BF3 adsorbed on hydroxylated m-HfO2(-111), 2.3 terminal + 2.3 bridging OH nm⁻², non-dissociative adsorption, θ = 0.76 nm⁻² by r2SCAN+rVV10 → Q_Bader(adsorbate), net -0.02 e, vacuum-level change caused by the adsorbate 0.45 eV
gaseous BMeI⁻, anion of: iodo(methyl)boron by ωB97M-V//ωB97X-D3(BJ) → spin multiplicity of the lowest electronic state 1